Calculated properties

(100) face of bare copper, ordered monolayer of the thiol C2H6S (R-SH → RS* + ½ H2, R = ethyl), 3.94 molecules/nm², 1 per cell
functional: BEEF-vdW on rev-vdW-DF2 geometries
remark: this kind of calculation missed its lab check; without the metal adatoms that real thiolates bind; such changes were mostly too negative
ΔWF upon coating: -1.61 eV

reaction Al(CH2CHCH2)(N(CH3)2)2* → Al(CH2CHCH2)(N(CH3)2)* + N(CH3)2* on Al/Co-terminated CoAl(110)
functional: harmonic transition-state theory on rev-vdW-DF2
remark: this method missed its lab check on barriers
log10 of the reverse reaction rate per site in s⁻¹ at unit coverages and 300 °C: 9.7
reactive sticking coefficient at 300 °C (log10): 0.0

gaseous Co(acac)3⁺, doublet, cation of: tris(acetylacetonato)cobalt
functional: ωB97X-D3(BJ)
minimum center–ligand bond length r(Co–O): 1.835 Å
longest Co(center)–O(ligand) distance: 1.955 Å
smallest oxygen–cobalt–oxygen angle: 86 deg
largest O–Co–O bond angle: 177 deg

orthorhombic perovskite ZrPbO₃ (Pbam, orthorhombic), P_Zr
functional: r²SCAN
Q_Bader(P), q = +1: 3.88 e
Q_Bader(P), q = -1: 2.49 e